We ran transition-state theory on rev-vdW-DF2//r2SCAN+rVV10 (no better than guessing on published processes) on the initial uptake of MoCl5 after the inhibitor CF3COOH (100 Pa; a full layer wherever it stays) on clean TiN(100) vs. a-SiO2 with 4.1 OH/nm² (under 10 Pa of precursor) (remark: this method missed its lab check on sticking probabilities; first steps on ideal surfaces, not a film's selectivity; one patch of a glass that a learned potential made; the slab has a lower form; this approach missed its lab check on selectivity; uptake on TiN(100) may be too low) and found that its log10 of the uptake rate on TiN(100) over that on SiO2 at 250 °C is -32.0, its log10 of the uptake rate on TiN(100) over that on SiO2 at 400 °C is -25.3 and its log10 of the uptake rate on TiN(100) over that on SiO2 at 550 °C is -21.0.